formula, space group, system, functional, remark, substitutional energy [eV]
molybdenum phosphide, P3m1, "In_Mo, 1 in 18", DFT (LDA), doubtful: it includes the strain energy of another functional's geometry, 4.47
Nb4Mo3Rh, Pmmm, "W substituting for Nb (next to 4 Mo and 4 Rh), 1 in 16", DFT-r2SCAN, -, 0.78
Zr5Pb3S, P6_3/mcm, "B_S, 1 in 4", PET-OMat-S (machine-learned potential), -, 1.66
IrPd3Ge2Si2, Pm, "Cu_Ge (site 1 of 2), 1 in 8", DFT-PBEsol, -, 1.09
Pd3Ag5, Cmmm, "In_Ag (site 2 of 3), 1 in 20", r²SCAN+SOC, doubtful: it includes the strain energy of another functional's geometry, -1.24
ScIn7N8, C2/m, "C_N (site 1 of 4), 1 in 16", MACE-MPA-0 (machine-learned potential), -, 2.33
Y5Zn2Bi, I4/mcm, "Zr substituting for Y (14-fold site), 1 in 20", DFT-PBEsol, -, 0.68
In4Al2NP5, Pm, "Sn_P (site 4 of 5), 1 in 10", SCAN+rVV10, doubtful: it includes the strain energy of another functional's geometry, 2.17